{"formula": "zinc zirconate (ZnZrO3)", "sg": "Pnma", "xc": "DFT-PBEsol", "V/N [Å3/atom]": 11.3}
{"formula": "Mg4ZnO5", "sg": "I4/m", "xc": "DFT-PBEsol", "low-frequency dielectric constant": 12.5}